DFT results

NaK2Cl3 in #164, (0001) biaxial strain, ε = -1.2% by GGA-PBE → static dielectric constant 5.9
AlGa3P4 in #8, (010) biaxial strain, ε = -1% by SevenNet-0 (machine-learned potential) → volume 20.7 Å³/atom
SnMg4GeSi2N8 in #1 by HSE06+D3(BJ) → calculated smallest direct gap 4.205 eV
RuNiGaAl in P4mm by GGA-PBEsol → volume 12.6 Å³/atom
NbTaTl2O6 in #123, +2% axial strain in the [110] direction by GGA-PBE (remark: doubtful: it includes the strain energy of another functional's geometry) → energy relative to the unstrained cell 0.039 meV/atom
WC-type TaC in P-6m2 by PET-OMat-S (machine-learned potential) → formation energy -0.23 eV/atom [experiment: TaC (cubic, Fm-3m): formation enthalpy = -0.7395 eV/atom (298 K)]
FeCo in #166 by AM05 → density of states within about 0.2 eV of the Fermi level 1.286 states/eV per atom, mean Fermi velocity 2.653 10⁵ m/s, spin polarisation near the Fermi level -36.57 %, largest spin moment on one atom 2.337 μB [experiment: FeCo (CuZn type, Pm-3m): ordered moment = 3 μB (for Fe, ordered state)]
MgCu2SiO4 in #164 by MACE-MPA-0 (machine-learned potential) → volume 10.9 Å³/atom